Computed values

amorphous Ga-Zn-O with Ga:Zn = 2:1, O atom (bonded to 1 Ga and 3 Zn; 3.26 Å from the defect) at interstitial H (charge -1; as a hydroxyl; nearest metals Ga at 2.4 Å, Zn at 2.5 Å, Ga at 2.7 Å, Zn at 2.8 Å and Ga at 2.9 Å); r2SCAN (remark: not checked against measurements; a learned potential made the glass; metals trap two of the electrons; includes a lasting rearrangement of the glass; without the cell's charged background, about 0.2 eV higher per unit of positive charge; with the core hole its sign may differ); initial-state O 1s binding-energy shift (relative to its element's mean in the defect-free film): 0.20 eV; initial-state O 1s binding-energy shift (relative to the same atom without the defect): 0.13 eV